Calculated properties

According to r2SCAN+rVV10, the band of the bend of GeH bonded to Ge and two Si (the higher in wavenumber of 2 such; one mode per cell) at the reacting site after the step H2O(g) → OH* + H* (at the two atoms of one dimer (bare Ge and bare Ge)) on otherwise H-passivated Si(001)-(2×1) surface (2.4 nm² cell) (remark: not checked against measurements; this method's intensities are noisy on Si and Ge, and weak ones by twofold or more; the product may have lower forms) has an IR band intensity per simulation cell (electric field along the surface normal) of 0.0 km/mol.
At the rev-vdW-DF2 level, the band of the antisymmetric stretch of H bonded to two Si (one mode per cell) at the reacting site after the step H* + H* → H2(g) (with both atoms from the first of two neighbouring top atoms that aren't dimerised (SiH-H and SiH-H); each site atom also has an outer H) on H-covered Ge(001)-2×1, with its top layer of Si (2.6 nm² cell) (remark: not checked against measurements; the product may have lower forms) shows an IR band intensity per simulation cell (electric field along the surface normal) of 1.4 km/mol.